With optPBE-vdW, we obtain for monoclinic ZrMoSe4 (P2/m, #10) a D(E) averaged from about 0.2 eV below to about 0.2 eV above E_F of 0.658 states/eV per atom. Calculations on monoclinic AgAuS2 (C2/m, #12) ((010) plane strained biaxially by +2.25%) with rev-vdW-DF2 yield a D(E) averaged from about 0.2 eV below to about 0.2 eV above E_F of 0.106 states/eV per atom, a total energy per atom referenced to zero strain of 3.642 meV per atom and a mean in-plane stress σ_∥ (positive = tensile) of 1.303 GPa. Calculations on La2PBr2 (P-3m1) with vdW-DF-C09 yield a D(E) averaged from about 0.2 eV below to about 0.2 eV above E_F of 0.342 states/eV per atom. Calculations on VFe (P4/mmm) with DFT (LDA) yield a D(E) averaged from about 0.2 eV below to about 0.2 eV above E_F of 1.217 states/eV per atom, a Fermi-surface average of v_F of 3.482 10⁵ m/s, a spin polarization near the Fermi level of -18.04 % and a largest single-site spin moment (m_max) of 1.550 Bohr magnetons. In experiments on VFe (CsCl type, ordered, Pm-3m), the ordered moment is 1.14 μB (for Fe, approximate, derived from sublattice moments of 80% ordered sample).